Formula & Symmetry & System & Method & Result \\
\hline
WS₂ (tungsten disulfide) & P6₃/mmc, #194 & -2% biaxial strain in the (0001) plane & PET-OMat-S+D3(BJ) (machine-learned potential) & energy difference ΔE with respect to the unstrained lattice 12.57 meV per atom; average in-plane stress (tensile positive) -5.938 GPa \\
NbO₆Pb₂Ti & P4/mmm, #123 & +3.6% biaxial strain in the (110) plane & PET-OMat-S (machine-learned potential) & energy difference ΔE with respect to the unstrained lattice 26.98 meV per atom; average in-plane stress (tensile positive) 8.704 GPa \\
Ba3Cd2As4 & C2/m & -1.2% uniaxial strain along [010] & PET-MAD-S 1.6+D3(BJ) (machine-learned potential) & energy difference ΔE with respect to the unstrained lattice 0.807 meV per atom; tension-positive uniaxial stress -0.762 GPa \\
Li2PtF6 & P42/mnm & +2% biaxial strain in the (001) plane & PET-OMAD-S (machine-learned potential) & energy difference ΔE with respect to the unstrained lattice 2.575 meV per atom; average in-plane stress (tensile positive) 1.805 GPa \\